First-principles data

Task: estimate the transition-state theory on rev-vdW-DF2//r2SCAN+rVV10 result for the reaction O-H* + Mo(NMe2)4 → O-Mo(NMe2)3* + HNMe2 (Mo(NMe2)4 = tetrakis(dimethylamido)molybdenum) at a full inhibitor layer of (dimethylamino)trimethylsilane (bound by SiMe3(NMe2) + H* → SiC3H9* + C2H7N; 2.7 per nm²) on amorphous Al$_2$O$_3$ surface with an OH density of 7.2 nm⁻² (1.11 nm² supercell, gas pressure 10 Pa) (remark: not checked against measurements; one patch of a glass that a learned potential made; the slab has a lower form; with estimated vibrations).
Answer: common logarithm of the net per-site reaction rate in s⁻¹ at 150 °C, competition from other reactions ignored -30.4, common logarithm of the net per-site reaction rate in s⁻¹ at 250 °C, competition from other reactions ignored -25.6 and common logarithm of the net per-site reaction rate in s⁻¹ at 350 °C, competition from other reactions ignored -22.3

Task: estimate the transition-state theory on HSE06-D3(BJ)//r2SCAN+rVV10 result for the reaction [C4H12NSi]H* + MoO2Cl2 → [C4H12NSi]MoO2Cl* + HCl at a full inhibitor layer of bis(dimethylamino)dimethylsilane (bound by SiMe2(NMe2)2 + 2 H* → SiC4H13N* + C2H7N; 2.0 per nm²) on amorphous WO3 with 4.1 OH per nm² (a model of tungsten's native oxide) (1.46 nm² cell, gas at 10 Pa) (remark: not checked against measurements; a product has no bond to the surface, and might desorb; from a constrained structure, not a true saddle; one patch of a glass that a learned potential made; other bonds change too; the reference layer relaxed to a lower form; with estimated vibrations).
Answer: common logarithm of the net per-site reaction rate in s⁻¹ at 250 °C, competition from other reactions ignored -0.5, common logarithm of the net per-site reaction rate in s⁻¹ at 400 °C, competition from other reactions ignored -0.6 and common logarithm of the net per-site reaction rate in s⁻¹ at 550 °C, competition from other reactions ignored -0.5

Q: What does transition-state theory on r2SCAN+rVV10 give for the reaction Ta(NMe2)5 → C10H29N5Ta* + H* (by C-H scission; Ta(NMe2)5 = pentakis(dimethylamido)tantalum) at a full inhibitor layer of aniline (bound by aniline → C6H6N* + ½ H2; 1.9 per nm²) on bare ruthenium(0001) (1.57 nm² supercell, gas pressure 10 Pa) (remark: not checked against measurements; a product has no bond to the surface, and might desorb; assumes that the H is carried off; with estimated vibrations)?
A: The common logarithm of the net per-site reaction rate in s⁻¹ at 150 °C, competition from other reactions ignored is 0.2, the common logarithm of the net per-site reaction rate in s⁻¹ at 250 °C, competition from other reactions ignored is -1.1 and the common logarithm of the net per-site reaction rate in s⁻¹ at 350 °C, competition from other reactions ignored is -1.9.

Q: What does transition-state theory on rev-vdW-DF2//r2SCAN+rVV10 give for the reaction O-H* + Hf(NMe2)4 → O-Hf(NMe2)3* + HNMe2 (Hf(NMe2)4 = tetrakis(dimethylamido)hafnium) at a full inhibitor layer of 2,2,6,6-tetramethyl-3,5-heptanedione (enol) (bound by Hthd + OH* → C11H19O2* + H2O; 1.4 per nm²) on amorphous SiO$_2$ surface with an OH density of 4.1 nm⁻² (1.45 nm² supercell, gas pressure 10 Pa) (remark: not checked against measurements; from a constrained structure, not a true saddle; one patch of a glass that a learned potential made; the reference layer relaxed to a lower form; the slab has a lower form; with estimated vibrations)?
A: The common logarithm of the net per-site reaction rate in s⁻¹ at 150 °C, competition from other reactions ignored is -12.6, the common logarithm of the net per-site reaction rate in s⁻¹ at 250 °C, competition from other reactions ignored is -11.2 and the common logarithm of the net per-site reaction rate in s⁻¹ at 350 °C, competition from other reactions ignored is -10.3.

Q: What does transition-state theory on optB88-vdW//r2SCAN+rVV10 give for the reaction [C4H12NSi]* + Ru(tmm)(CO)3 → [C4H12NSi]Ru(tmm)(CO)2* + CO (Ru(tmm)(CO)3 = tricarbonyl(trimethylenemethane)ruthenium) at a full inhibitor layer of bis(dimethylamino)dimethylsilane (bound by SiMe2(NMe2)2 + H* → SiC4H12N* + C2H7N; 3.1 per nm²), less one molecule per cell, on amorphous Ta2O5 with 4.7 OH per nm² (1.27 nm² cell, gas at 10 Pa) (remark: not checked against measurements; an unconfirmed saddle; one patch of a glass that a learned potential made; the slab has a lower form; with estimated vibrations)?
A: The common logarithm of the net per-site reaction rate in s⁻¹ at 150 °C, competition from other reactions ignored is -15.8, the common logarithm of the net per-site reaction rate in s⁻¹ at 250 °C, competition from other reactions ignored is -12.9 and the common logarithm of the net per-site reaction rate in s⁻¹ at 350 °C, competition from other reactions ignored is -10.9.

Q: What does transition-state theory on optB88-vdW//r2SCAN+rVV10 give for the reaction [C11H19O2]* + Ru(EtCp)2 → EtCp* + [C11H19O2]Ru(EtCp) (Ru(EtCp)2 = bis(ethylcyclopentadienyl)ruthenium) at a full inhibitor layer of 2,2,6,6-tetramethyl-3,5-heptanedione (enol) (bound by Hthd + NH2* → C11H19O2* + NH3; 1.7 per nm²), less one molecule per cell, on amorphous Si$_3$N$_4$ with surface densities of 4.3 NH$_2$ and 4.3 NH per nm² (1.16 nm² supercell, gas pressure 10 Pa) (remark: not checked against measurements; crowded by its periodic images; from a constrained structure, not a true saddle; its edge-sharing tetrahedra may be unusually reactive; one patch of a glass that a learned potential made; the final products' energy is unknown; the reference layer relaxed to a lower form; the slab has a lower form; with estimated vibrations)?
A: The common logarithm of the net per-site reaction rate in s⁻¹ at 150 °C, competition from other reactions ignored is -72.9, the common logarithm of the net per-site reaction rate in s⁻¹ at 250 °C, competition from other reactions ignored is -58.6 and the common logarithm of the net per-site reaction rate in s⁻¹ at 350 °C, competition from other reactions ignored is -49.4.

Q: What does transition-state theory on r2SCAN+rVV10 give for the reaction HfCl4 → HfCl3* + Cl* at a full inhibitor layer of (dimethylamino)trimethylsilane (bound by SiMe3(NMe2) → SiC5H14N* + ½ H2; 2.0 per nm²) on bare molybdenum(110) (1.54 nm² supercell, gas pressure 10 Pa) (remark: not checked against measurements; from a constrained structure, not a true saddle; other bonds change too; the inhibitors move aside, over an unknown barrier; the rate leaves out the wait in a deeper state, so may be far too fast; the top may be a constrained point on the way into the layer; with estimated vibrations)?
A: The common logarithm of the net per-site reaction rate in s⁻¹ at 150 °C, competition from other reactions ignored is 0.8, the common logarithm of the net per-site reaction rate in s⁻¹ at 250 °C, competition from other reactions ignored is 0.6 and the common logarithm of the net per-site reaction rate in s⁻¹ at 350 °C, competition from other reactions ignored is 0.4.

Q: What does transition-state theory on rev-vdW-DF2//r2SCAN+rVV10 give for the reaction HfCl4 → HfCl3* + Cl* at a full inhibitor layer of C6H6 (bound by C6H6 → C6H5* + ½ H2; 2.7 per nm²), less one molecule per cell, on bare tungsten(110) (1.48 nm² supercell, gas pressure 10 Pa) (remark: not checked against measurements; from a constrained structure, not a true saddle; its electronic state is in doubt; the product can fall back, so it assumes a further step that takes 1 s; with estimated vibrations)?
A: The common logarithm of the net per-site reaction rate in s⁻¹ at 150 °C, competition from other reactions ignored is 0.9, the common logarithm of the net per-site reaction rate in s⁻¹ at 250 °C, competition from other reactions ignored is 0.8 and the common logarithm of the net per-site reaction rate in s⁻¹ at 350 °C, competition from other reactions ignored is 0.7.

Task: estimate the transition-state theory on optB88-vdW//r2SCAN+rVV10 result for the reaction C6H15OSi* + H* → C6H16OSi at a full inhibitor layer of butyl(dimethylamino)dimethylsilane (bound by SiMe2(nBu)(NMe2) + H* → SiC6H15* + C2H7N; 2.5 per nm²) on amorphous HfO$_2$ surface with an OH density of 6.7 nm⁻² (1.19 nm² surface unit cell) (remark: r2SCAN+rVV10 missed its lab check on layers' densities and losses; crowded by its periodic images; one patch of a glass that a learned potential made; other bonds change too; the loss may only thin the layer).
Answer: common logarithm of the net per-site reaction rate in s⁻¹ at 150 °C, competition from other reactions ignored 0.8, common logarithm of the net per-site reaction rate in s⁻¹ at 250 °C, competition from other reactions ignored 4.6, common logarithm of the net per-site reaction rate in s⁻¹ at 350 °C, competition from other reactions ignored 7.2 and common logarithm of the net per-site reaction rate in s⁻¹ at 450 °C, competition from other reactions ignored 9.0

Task: estimate the transition-state theory on r2SCAN+rVV10 result for the reaction [C6H17N2Si]* + CoCp2 → C5H5* + [C6H17N2Si]Co(C5H5)* (CoCp2 = bis(cyclopentadienyl)cobalt) at a full inhibitor layer of bis(dimethylamino)dimethylsilane (bound by SiMe2(NMe2)2 → SiC6H17N2* + ½ H2; 0.7 per nm²) on bare cobalt(0001) (1.47 nm² supercell, gas pressure 10 Pa) (remark: not checked against measurements; the product can fall back, so it assumes a further step that takes 1 s; with estimated vibrations).
Answer: common logarithm of the net per-site reaction rate in s⁻¹ at 150 °C, competition from other reactions ignored -5.3, common logarithm of the net per-site reaction rate in s⁻¹ at 250 °C, competition from other reactions ignored -6.8 and common logarithm of the net per-site reaction rate in s⁻¹ at 350 °C, competition from other reactions ignored -7.8

Task: estimate the transition-state theory on optB88-vdW//r2SCAN+rVV10 result for the reaction [C5H9O2]* + MoO2Cl2 → Cl* + [C5H9O2]MoO2Cl* at a full inhibitor layer of pivalic acid (bound by tBuCOOH → C5H9O2* + ½ H2; 3.9 per nm²), less one molecule per cell, on clean TiN(100) surface (1.78 nm² supercell, gas pressure 10 Pa) (remark: not checked against measurements; a higher saddle may lie on the way; an unconfirmed saddle; other bonds change too; the adsorbed precursor is ionized, so this holds only at about one per cell; the product can fall back, so it assumes a further step that takes 1 s; with estimated vibrations).
Answer: common logarithm of the net per-site reaction rate in s⁻¹ at 250 °C, competition from other reactions ignored -24.2, common logarithm of the net per-site reaction rate in s⁻¹ at 400 °C, competition from other reactions ignored -22.2 and common logarithm of the net per-site reaction rate in s⁻¹ at 550 °C, competition from other reactions ignored -20.9

Q: What does transition-state theory on rev-vdW-DF2//r2SCAN+rVV10 give for the reaction MoCl5 → MoCl4* + Cl* at a full inhibitor layer of aniline (bound by aniline + OH* → C6H6N* + H2O; 2.7 per nm²) on amorphous TiO$_2$ surface with an OH density of 4.1 nm⁻² (1.46 nm² supercell, gas pressure 10 Pa) (remark: not checked against measurements; its electronic state is in doubt; one patch of a glass that a learned potential made; the product can fall back, so it assumes a further step that takes 1 s; with estimated vibrations)?
A: The common logarithm of the net per-site reaction rate in s⁻¹ at 250 °C, competition from other reactions ignored is -0.2, the common logarithm of the net per-site reaction rate in s⁻¹ at 400 °C, competition from other reactions ignored is -3.3 and the common logarithm of the net per-site reaction rate in s⁻¹ at 550 °C, competition from other reactions ignored is -5.2.

Q: What does transition-state theory on rev-vdW-DF2//r2SCAN+rVV10 give for the reaction [CH2O3S]H* + RuO4 → [CH2O3S]ORuO2(OH)* at a full inhibitor layer of methanesulfonic acid (bound by MeSO3H → CH3SO3* + ½ H2; 5.4 per nm²) on bare copper(111) (1.48 nm² supercell, gas pressure 10 Pa) (remark: not checked against measurements; an unconfirmed saddle; the adsorbed precursor is ionized, so this holds only at about one per cell; the reference layer relaxed to a lower form; with estimated vibrations)?
A: The common logarithm of the net per-site reaction rate in s⁻¹ at 150 °C, competition from other reactions ignored is -10.8, the common logarithm of the net per-site reaction rate in s⁻¹ at 250 °C, competition from other reactions ignored is -8.7 and the common logarithm of the net per-site reaction rate in s⁻¹ at 350 °C, competition from other reactions ignored is -7.3.